Computed values

Within transition-state theory on PBE0-D3(BJ) with Lindemann falloff, the gas-phase reaction CF3CHCHC(CF3)O → CF2CCHC(CF3)O + HF (remark: the same calculation in ωB97M-V missed its lab check on main-group rates) is found to have a log10(k/s⁻¹) at 300 °C and 100 Pa N2 of -14.9.

An O atom (neighbours In at 2.06 Å (which has 5 O), In at 2.13 Å (6 O), In at 2.15 Å (5 O); 2.97 Å from the defect) at an O vacancy (charge +2; the missing O was bonded to 1 In and 2 Ga; nearest metals In at 2.1 Å, Ga at 2.6 Å, Ga at 2.7 Å, Zn at 3.2 Å and In at 3.3 Å) in amorphous InGaZnO_x (In/Ga/Zn molar ratio 2/1/1) (1 eV broadening, energy scale calibrated to ZnO's measured peak) was studied in LAK with a full core hole on r2SCAN geometries (remark: such values missed their lab check; a learned potential made the glass), where its O K-edge absorption onset at a cross section of 0.25 Mb equals 531.00 eV, its O K-edge XAS centroid (528–548 eV) equals 538.10 eV, its photon energy of the 1st of 3 absorption maxima at the oxygen K edge equals 533.2 eV, its O K-edge photoabsorption peak location (no. 2 of 3) equals 537.8 eV and its hν at O K-edge XAS peak 3 of 3 equals 543.8 eV.

Within scalar-relativistic r2SCAN, a free pair of neutral carbon and scandium atoms (lowest electronic state found) is found to have a highest occupied molecular orbital energy at a separation of 1.4 Å of -3.65 eV and a highest occupied molecular orbital energy at a separation of 1.5 Å of -3.83 eV.

Within optB88-vdW//rev-vdW-DF2, the reaction H2O* + I* → HI* + OH* on the Rh(111) surface (remark: not checked against measurements) is found to have an energy change of the surface reaction, each species adsorbed on its own of 1.94 eV.

the gas-phase electron-impact dissociative ionization e + Co(OAc)2 → Co(OAc)⁺ + OAc + 2e was studied in PBE0-D3(BJ)//ωB97X-D3(BJ) (remark: not checked against measurements), where its thermochemical threshold at 0 K equals 11.88 eV.

The reaction C6H6O3P* + H* → PhPO3H2 at a full inhibitor layer of phenylphosphonic acid (bound by PhPO3H2 + OH* → PC6H6O3* + H2O; 3.6 per nm²) on amorphous Al2O3 with 7.2 OH per 100 Å² of surface (1.11 nm² cell) was studied in HSE06-D3(BJ)//r2SCAN+rVV10 (remark: r2SCAN+rVV10 missed its lab check on layers' densities and losses; one patch of a glass that a learned potential made; other bonds change too; the slab has a lower form), where its energy change of reaction, with the products still adsorbed equals 1.59 eV, its reaction energy to the separated products equals 4.40 eV and its gaseous product desorption energy equals 2.81 eV.

An O atom (bonded to 2 In, 1 Ga and 1 Zn at 1.97 to 2.27 Å) in a-InGaZnO4 (cooling rate 3 K/ps) (defect-free, quenched sample 1) was studied in r2SCAN with semicore states (remark: such values missed their lab check; a learned potential made the glass), where its C_Q(¹⁷O) equals -1.82 MHz.

Within rev-vdW-DF2, cyclo[C(CH2CH3)CH2CH2CH2CH2] adsorbed on Ru(0001) (remark: some starts fell apart, so it may be short-lived) is found to have a net QTAIM charge on the adsorbate of -0.18 e, a ΔΦ upon adsorption (1 adsorbate per 1.02 nm²) of -1.12 eV and a highest harmonic wavenumber of the adsorbate of 3021 cm⁻¹.